Computed values

With r2SCAN ΔSCF, we obtain for the F_i defect in monoclinic InGaZnO4 (P2/m, #10) (Ga and Zn ordered in rows, charge -1, atom: Zn with 5 O at 1.99 to 2.30 Å and 1 F at 2.02 Å, 2.0 Å from the defect) (remark: such values missed their lab check, which had only other elements) a core-level Zn 2p binding-energy shift (relative to the perfect crystal) of -0.45 eV, an initial-state part of the Zn 2p shift (relative to the perfect crystal) of -0.63 eV and a final-state (screening) part of the Zn 2p shift (relative to the perfect crystal) of 0.18 eV.